First-principles data

Compound, Symmetry, System, Theory, Remark, Result
bare anatase TiO2(101), -, "surface Ti atom (bonded to 5 O, and to F of the adsorbate; 0.4 Å below the adsorbate-free surface's top heavy atom; one of 2 alike) beside reacted XeF2 (split into Xe (with no bond to the surface) and 2 × F (on Ti)), coverage 0.86 per nm²", r²SCAN ΔSCF on r²SCAN+rVV10 geometries, "its lab check passed, but had no case like this; other products may be lower; less sure for a transition metal in a compound", initial-state contribution to the substrate-referenced titanium 2p3/2 binding-energy shift -0.30 eV
baddeleyite-type hafnium oxide, -, "Nb at the Hf position next to La at the Hf position, charge +2, spin 1, about C1 symmetry, nucleus: Nb with 7 O at 1.87 to 2.27 Å, part of the defect, 7.77 Å from the atom with the most spin", hybrid DFT (HSE06), transition-metal guests' couplings missed their lab check, isotropic hyperfine parameter a(⁹³Nb) -0.09 MHz; anisotropic hyperfine constant b of ⁹³Nb (A∥ = a + 2b) 0.11 MHz
reaction NiCp(NO)* → Ni(NO)* + (Cp)* on Ni-terminated δ-Ni2Si(100) (axes b < a < c) precovered with 7.6 H per nm², -, 1.05 nm² of surface per periodic cell, harmonic transition-state theory on RPBE//rev-vdW-DF2, "the barrier may be too high, as the path starts above the reactants' lowest state; the layer rearranges into a higher form than its reference, and a lower one may exist; may be too fast, as any rise to the separated fragments isn't counted", "log10(reaction probability per collision from the gas) at 300 °C, site blocking by the layer ignored -14.1"
HfAl₂O₅ with an amorphous structure, -, "one triplet O2 molecule, at one cell's bottleneck, in a ring of 3 Al, 2 Hf and 5 O atoms, centred 1.55 Å from the nearest atom of the undisturbed glass, closest contact O to Al 2.09 Å", rev-vdW-DF2 on r²SCAN+rVV10 geometries, "not checked against measurements; a learned potential made the glass; bonds of the glass change; the search can miss sites where the gas takes an electron or reacts; for the intact gas, which may also react with the glass; the gas is partly an ion, which semilocal DFT favours; the barrier is only a lower bound for its path; a lower path may be missing", "percolation barrier for permeation through the glass, measured from the free gas 3.54 eV; migration barrier from the lowest-energy site to the highest saddle point on the most favorable path through the glass 2.84 eV"
rutile tin dioxide, -, "Cr at the Sn position, charge +2, spin 1, about C2v symmetry, nucleus: O with 2 Sn at 2.21 Å and 1 Cr at 2.26 Å, 2.26 Å from the atom with the most spin", hybrid DFT (HSE06), -, ¹⁷O principal hyperfine coupling constant (smallest in magnitude) 38.9 MHz; ¹⁷O principal hyperfine coupling constant (middle by magnitude) 39.6 MHz; largest-magnitude principal value of the ¹⁷O hyperfine tensor -161 MHz; core correction A1c to the ¹⁷O Fermi-contact hyperfine coupling 58.1 MHz
rutile germanium dioxide, P4₂/mnm, "Al at the Ge position next to Al at the Ge position, charge -1, spin 1/2, about Cs symmetry, nucleus: Ge with 6 O at 1.84 to 1.97 Å, 1.97 Å from the atom with the most spin", PBEsol on HSE06 geometries, the isotropic part lacks core polarization, isotropic hyperfine coupling A_iso of the ⁷³Ge nucleus 7.86 MHz; b(⁷³Ge) (hyperfine tensor with A∥ = a + 2b) 0.18 MHz
"aqueous oxidation of the Ge-Si bond in Ge(OH)₃-SiH₃, a cluster model of SiGe, by peracetic acid with HF", -, "3 more explicit waters, c(etchant) = 1 mol/L, etchant preassembled, oxidation in multiple steps", ωB97M-V/C-PCM//B3LYP-D4, this method missed its lab check; the vibrations don't confirm a saddle, "Gibbs energy of the eighth transition state relative to the separated reactants (H transfer, 25 °C) -1.8 kJ/mol"
wurtzite cadmium sulfide, P6₃mc, "Mn at the Cd position, at the chemical-potential limit giving the lowest formation energy, Δμ(Mn) = -0.76 eV, Δμ(Cd) = 0 eV (elemental references)", r²SCAN+rVV10 with HSE06 band edges, not checked against measurements, formation energy in the 0 charge state with the Fermi level at the valence band maximum 0.10 eV; formation energy for EF in the middle of the band gap 0.10 eV